First-principles data

Q: What does HSE06 on r2SCAN geometries give for a Ga atom (neighbours O at 1.85, 1.88, 1.94 and 1.95 Å; H at 1.77 Å; nearest metal Ga at 2.93 Å; 1.77 Å from the defect) at interstitial H (charge -1; as H on metal; nearest metals Ga at 1.8 Å, In at 2.1 Å, In at 2.3 Å, In at 3.0 Å and Ga at 3.3 Å) in amorphous In-Ga-O with In:Ga = 1:1 (remark: such values missed their lab check; a learned potential made the glass; usually not the lowest form at this charge)?
A: The ⁷¹Ga QCC (C_Q) is 19.1 MHz and the electric field gradient asymmetry parameter is 0.71.

Q: What does r²SCAN give for a Ga atom (bonded to 4 O; 2.34 Å from the defect) at two interstitial H from a split H2 (charge 0; as one H on metal and a hydroxyl; the metals nearest to either H are Zn at 1.7 Å, Zn at 1.8 Å, Ga at 2.3 Å, Zn at 2.5 Å and In at 2.7 Å) in amorphous In-Ga-Zn oxide (In:Ga:Zn = 1:3:6) (remark: such values missed their lab check; a learned potential made the glass)?
A: The ⁷¹Ga QCC (C_Q) is -20.3 MHz and the electric field gradient asymmetry parameter is 0.21.

Task: estimate the LAK on r2SCAN geometries result for a Ga atom (neighbours O at 1.83, 1.89 and 1.90 Å; H at 1.62 Å; nearest metal Zn at 2.85 Å; 1.62 Å from the defect) at an O vacancy holding one H (charge +1; as H on metal; the missing O was bonded to 2 Ga and 2 Zn; nearest metals Ga at 1.8 Å, Ga at 2.1 Å, Zn at 2.4 Å, Zn at 2.4 Å and Zn at 3.5 Å) in amorphous Ga-Zn-O with Ga:Zn = 1:1 (remark: such values missed their lab check; a learned potential made the glass).
Answer: ⁷¹Ga QCC (C_Q) 17.3 MHz and electric field gradient asymmetry parameter 0.66

Q: What does HSE06 on r2SCAN geometries give for a Ga atom (bonded to 6 O; to 5 O without the defect; 2.41 Å from the defect) at interstitial H (charge +1; as a hydroxyl; nearest metals Ga at 2.4 Å, In at 2.6 Å, Ga at 2.9 Å, In at 2.9 Å and In at 3.1 Å) in amorphous In-Ga-O with In:Ga = 2:1 (remark: such values missed their lab check; a learned potential made the glass)?
A: The ⁷¹Ga QCC (C_Q) is 17.7 MHz.

Task: estimate the HSE06 on r2SCAN geometries result for a Ga atom (with a share of the trapped electrons; neighbours O at 1.86 and 1.98 Å; H at 1.63 Å; nearest metal Ga at 2.56 Å; 1.62 Å from the defect) at an O vacancy with one H 2.9 Å away (charge -1; as H on metal; the missing O was bonded to 3 Ga; the metals nearest to the vacant site are Ga at 1.5 Å, Ga at 1.6 Å, Ga at 2.1 Å, Ga at 3.1 Å and Ga at 3.5 Å) in amorphous Ga-Zn-O with Ga:Zn = 5:1 (remark: such values missed their lab check; a learned potential made the glass; metals trap two of the electrons).
Answer: ⁷¹Ga QCC (C_Q) 21.7 MHz and electric field gradient asymmetry parameter 0.43

Task: estimate the LAK on r2SCAN geometries result for a Ga atom (bonded to 5 O; 3.60 Å from the defect) at an O vacancy (charge +2; the missing O was bonded to 1 In and 3 Ga; nearest metals Ga at 2.1 Å, Ga at 2.2 Å, Ga at 2.3 Å, In at 2.5 Å and Ga at 3.1 Å) in amorphous In-Ga-Zn-O (In:Ga:Zn = 1:4:1) (remark: such values missed their lab check; a learned potential made the glass; includes a lasting rearrangement of the glass).
Answer: ⁷¹Ga QCC (C_Q) 19.0 MHz

Task: estimate the HSE06 on r2SCAN geometries result for a Ga atom (bonded to 4 O; 3.68 Å from the defect) at an O vacancy holding two H (charge 0; as two H on metals; the missing O was bonded to 1 In and 3 Zn; nearest metals Zn at 1.8 Å, In at 1.9 Å, Zn at 2.0 Å, Zn at 3.2 Å and Zn at 3.2 Å) in amorphous InGaZnO4 of low density (4.75 g/cm³) (remark: such values missed their lab check; a learned potential made the glass; includes a lasting rearrangement of the glass).
Answer: ⁷¹Ga QCC (C_Q) 27.1 MHz

Q: What does LAK on r2SCAN geometries give for a Ga atom (bonded to 5 O; 2.00 Å from the defect) at an O vacancy (charge +2; the missing O was bonded to 3 Ga; nearest metals Ga at 1.7 Å, Ga at 2.0 Å, Ga at 2.8 Å, Ga at 3.3 Å and Ga at 3.3 Å) in amorphous Ga₂O₃ (remark: such values missed their lab check; a learned potential made the glass; includes a lasting rearrangement of the glass)?
A: The ⁷¹Ga QCC (C_Q) is 25.6 MHz.

Q: What does LAK on r2SCAN geometries give for a Ga atom (bonded to 4 O; 3.46 Å from the defect) at interstitial H (charge -1; as H on metal; nearest metals Zn at 1.6 Å, Zn at 1.8 Å, Zn at 2.9 Å, In at 3.3 Å and Ga at 3.5 Å) in amorphous In-Ga-Zn oxide (In:Ga:Zn = 1:2:1) (remark: such values missed their lab check; a learned potential made the glass; usually not the lowest form at this charge; includes a lasting rearrangement of the glass)?
A: The ⁷¹Ga QCC (C_Q) is 14.8 MHz.

Task: estimate the r²SCAN result for a Ga atom (bonded to 4 O; 2.42 Å from the defect) at an O vacancy (charge +2; the missing O was bonded to 2 Ga and 1 Zn; nearest metals Ga at 2.3 Å, Zn at 2.3 Å, Ga at 2.4 Å, Ga at 3.1 Å and Ga at 3.4 Å) in amorphous Ga-Zn-O with Ga:Zn = 2:1 (remark: such values missed their lab check; a learned potential made the glass).
Answer: ⁷¹Ga QCC (C_Q) 13.2 MHz and electric field gradient asymmetry parameter 0.44

Q: What does r²SCAN give for a Ga atom (bonded to 5 O; 3.91 Å from the defect) at an O vacancy holding one H (charge +1; as H on metal; the missing O was bonded to 4 In; nearest metals In at 1.9 Å, In at 2.3 Å, In at 2.6 Å, In at 2.8 Å and In at 3.3 Å) in amorphous In-Ga-O with In:Ga = 3:1 (remark: such values missed their lab check; a learned potential made the glass)?
A: The ⁷¹Ga QCC (C_Q) is 22.5 MHz and the electric field gradient asymmetry parameter is 0.36.

Task: estimate the HSE06 on r2SCAN geometries result for a Ga atom (bonded to 4 O at 1.84 to 1.87 Å) in amorphous In-Ga-O with In:Ga = 1:5 (defect-free, melt-quenched sample 7) (remark: such values missed their lab check; a learned potential made the glass).
Answer: ⁷¹Ga QCC (C_Q) -11.3 MHz

Task: estimate the r²SCAN result for a Ga atom (bonded to 5 O; 2.93 Å from the defect) at interstitial H (charge -1; as H on metal; nearest metals In at 1.8 Å, Ga at 2.4 Å, Ga at 2.9 Å, In at 2.9 Å and Zn at 3.0 Å) in amorphous In-Ga-Zn-O (In:Ga:Zn = 3:2:1) (remark: such values missed their lab check; a learned potential made the glass; usually not the lowest form at this charge).
Answer: ⁷¹Ga QCC (C_Q) 12.6 MHz and electric field gradient asymmetry parameter 0.67

Task: estimate the HSE06 on r2SCAN geometries result for a Ga atom (bonded to 4 O at 1.80 to 1.91 Å) in amorphous Ga-Zn-O with Ga:Zn = 1:2 (defect-free, melt-quenched sample 6) (remark: such values missed their lab check; a learned potential made the glass; the sign means little, as η is near 1).
Answer: ⁷¹Ga QCC (C_Q) -16.7 MHz

Task: estimate the LAK on r2SCAN geometries result for a Ga atom (bonded to 4 O; 2.78 Å from the defect) at an O vacancy (charge +2; the missing O was bonded to 2 In and 1 Ga; nearest metals In at 2.2 Å, Ga at 2.8 Å, In at 3.0 Å, Zn at 3.2 Å and Ga at 3.3 Å) in amorphous In-Ga-Zn-O (In:Ga:Zn = 1:3:2) (remark: such values missed their lab check; a learned potential made the glass).
Answer: ⁷¹Ga QCC (C_Q) 26.1 MHz

Q: What does HSE06 on r2SCAN geometries give for a Ga atom (bonded to 4 O at 1.83 to 1.87 Å) in amorphous In-Ga-O with In:Ga = 1:2 (defect-free, melt-quenched sample 8) (remark: such values missed their lab check; a learned potential made the glass)?
A: The ⁷¹Ga QCC (C_Q) is -12.7 MHz.

Task: estimate the HSE06 on r2SCAN geometries result for a Ga atom (bonded to 4 O; 3.80 Å from the defect) at an O vacancy (charge 0; the missing O was bonded to 1 Ga and 3 Zn; nearest metals Ga at 1.5 Å, Zn at 1.6 Å, Zn at 2.7 Å, Zn at 2.8 Å and Zn at 3.1 Å) in amorphous Ga-Zn-O with Ga:Zn = 1:5 (remark: such values missed their lab check; a learned potential made the glass).
Answer: ⁷¹Ga QCC (C_Q) 17.5 MHz

Q: What does r²SCAN give for a Ga atom (bonded to 5 O at 1.84 to 2.11 Å) in amorphous In-Ga-Zn oxide (In:Ga:Zn = 2:3:1) (defect-free, quenched sample 5) (remark: such values missed their lab check; a learned potential made the glass; the sign means little, as η is near 1)?
A: The ⁷¹Ga QCC (C_Q) is 6.0 MHz and the electric field gradient asymmetry parameter is 0.98.